Calculated properties

Al4SbPAs2 (Pm, monoclinic), under uniaxial strain of +1.5% in the [001] direction; r2SCAN; calculated E_gap: 0.85 eV
InAg (C2/m, monoclinic), biaxially strained by -3.6% in the (001) plane; SCAN; calculated E_gap: 0.00 eV
CaMn2SbBi (P3m1, trigonal), uniaxial [11-20] strain of +1.6%, laterally clamped; PBEsol; calculated E_gap: 0.00 eV
Ge2SiN4 (Imma, orthorhombic), biaxially strained by -3% in the (001) plane; HSE06@PBE; calculated E_gap: 3.34 eV
Li2TaNbO6 (C2), -2% uniaxial strain along [010]; PBE0@PBE; calculated E_gap: 6.45 eV
MoWS3Se (P3m1, trigonal), biaxially strained by -3% in the (0001) plane; PBEsol; calculated E_gap: 0.78 eV
Bi3AsSe3 (R3m, rhombohedral), using the Tl3AsSe3 cell parameters; LDA; calculated E_gap: 0.00 eV
Y2La2N3F3 (Pm, monoclinic); HSE06@PBE; calculated E_gap: 3.00 eV
Sn2CaBaO6 (P4/mmm, tetragonal); HSE06+D3(BJ); calculated E_gap: 2.48 eV
double perovskite RuLa2LiO6, biaxially strained by -0.75% in the (010) plane; vdW-DF2; calculated E_gap: 0.37 eV
Zn6STe5 (Cm, monoclinic), biaxially strained by +2% in the (010) plane, cell otherwise fixed; PBE; calculated E_gap: 0.62 eV
Mg2SSe (Cm, monoclinic); HSE06@PBE; calculated E_gap: 3.82 eV